{"compound": "orthorhombic Li3Mg2Sn3", "space_group": "No. 71", "method": "r2SCAN+rVV10", "ΔE_f [eV/atom]": -0.30}
{"compound": "monoclinic C2KN5O2", "space_group": "No. 14", "method": "DFT (r2SCAN)", "ΔE_f [eV/atom]": 0.04}
{"compound": "K2Cd3GeAs4", "space_group": "Cm", "method": "DFT (r2SCAN)", "ΔE_f [eV/atom]": -0.37}
{"compound": "rocksalt scandium monoselenide", "method": "DFT-PBEsol", "ΔE_f [eV/atom]": -1.68}
{"compound": "LiIO3", "space_group": "P63", "lab value": "formation enthalpy = -120.31 kcal/mol, or -1.0434 eV/atom (298 K)", "method": "r2SCAN+U", "ΔE_f [eV/atom]": -1.09}
{"compound": "orthorhombic Ir2SiZr", "space_group": "No. 62", "method": "DFT (r2SCAN)", "ΔE_f [eV/atom]": -1.00}
{"compound": "Al2TeS2", "space_group": "I41md", "method": "r2SCAN+rVV10", "ΔE_f [eV/atom]": -1.02}
{"compound": "Sc12Ni6Al", "space_group": "Im-3", "method": "DFT (r2SCAN)", "ΔE_f [eV/atom]": -0.35}
{"compound": "orthorhombic As2CaRh", "space_group": "No. 62", "method": "DFT (r2SCAN)", "ΔE_f [eV/atom]": -0.89}
{"compound": "trigonal ordered Mg0.2Cd0.8O", "space_group": "No. 156", "method": "DFT (r2SCAN)", "ΔE_f [eV/atom]": -1.49}
{"compound": "monoclinic Mn4O13Sr7", "space_group": "No. 14", "method": "r2SCAN+U", "ΔE_f [eV/atom]": -2.71}
{"compound": "orthorhombic BiRbTe3Zn", "space_group": "No. 63", "method": "hybrid DFT (HSE06)", "ΔE_f [eV/atom]": -0.65}